[PBE0-D3(BJ)] gaseous Ga(mmp)3, mmp: 1-methoxy-2-methyl-2-propoxo: shortest Ga-O distance (centre to ligand) = 1.797 Å, longest Ga-O distance (centre to ligand) = 2.960 Å, intrinsic atomic orbital charge on the central Ga = 1.10 e, Bader charge on the central Ga = 1.98 e
[ωB97X-D3(BJ)] gaseous Ga(O2CH)⁻, doublet, rearranged, anion of: (formato)gallium: shortest Ga-O distance = 2.002 Å